Zr6AuSn (Pm-3)
functional: WC
computed band gap: 0.00 eV